DFT results

compound & symmetry & functional & mean distance from the I site to its first shell of neighbours [Å] \\
\hline
Sb₄Bi₃I₃ & C2/m & GGA-PBE & 3.231 \\